Calculated properties

compound & symmetry & system & theory & remark & net magnetic moment μ [Bohr magnetons per atom] \\
\hline
Mg3Mn4O7 & Immm & -2.4% biaxial strain in the (100) plane & revTPSS & - & 1.4 \\
TaVO4 & P-42_1m, tetragonal & - & LDA & - & 0.3 \\
VW2NbS8 & Pmm2 & +2% uniaxial strain along [100] & PBE & - & 0.1 \\
Y2Ti2O3S3 & P-4m2, tetragonal & at 2.5 GPa & PBEsol & - & 0.1 \\
CuAl2O4 & Fd-3m, cubic & - & PBE & - & 0.1 \\
Fe2CoPt & Amm2, orthorhombic & - & r2SCAN & - & 2.0 \\
Ba2V2O7 & Cmcm, orthorhombic & - & r2SCAN & - & 0.0 \\
double perovskite LiLa2RuO6 & - & +0.75% uniaxial strain along [010] & PBE & not the ground state & 0.3 \\
CoZnO2 & P1, triclinic & - & HSE06 & - & 0.0 \\
CaMn2PAs & P3m1, trigonal & - & PBE & - & 0.0 \\
Mn2AsBr & P3m1, trigonal & at 4 GPa & HSE06 & - & 0.0 \\
FeCo3 & P4/mmm & -1% biaxial strain in the (100) plane & PBE & - & 1.9 \\